First-principles data

Formula; Space group; Case; Functional; Remark; Result
diamond cubic Si; Fd-3m; Te on Si's site next to interstitial O, charge 0, Cs symmetry; r2SCAN; -; "average O–Si bond length (2 bonds of the defect O, 64-site supercell, single k-point) 1.618 Å; net integrated spin magnetization 0 μ_B"
beta-Si3N4; -; O–O complex (ON–ON), q = 0, point group C1; RPBE at r²SCAN's lattice; the structure may be metastable in r2SCAN; "average distance to 2 neighbouring Si atoms from the defect O whose closest Si is nearer 1.629 Å; average distance to 2 neighbouring Si atoms from the defect O whose closest Si is further away 1.652 Å"
4H-SiC; -; O–N complex (O_i–N_C), polytype 4H, total charge Q = -1, local symmetry Cs; HSE06 at r²SCAN's lattice; further local modes may be missing; "⟨d(O–Si)⟩ over 2 Si neighbors of the defect O 1.681 Å; ⟨d(N–Si)⟩ over 2 Si neighbors of the defect N 1.773 Å"